Simulation summary

cubic ZnTe, +4.5% shear strain between [001] and [110]
functional: PBEsol+U
calculated minimum direct energy gap: 1.135 eV
experimental value: unstrained ZnTe (F-43m): band gap 2.26 eV (298 K)

HfTi2C3 (space group P-3m1, #164)
functional: PET-MAD-S 1.6 (machine-learned potential)
bulk modulus B0: 172 GPa

CsZnSb (space group P-6m2, #187)
functional: HSE06 hybrid DFT
calculated bandgap: 1.06 eV

CsC2O2 (space group C2/m, #12), +1.2% uniaxial strain along [010]
functional: N12-SX
calculated minimum direct energy gap: 4.356 eV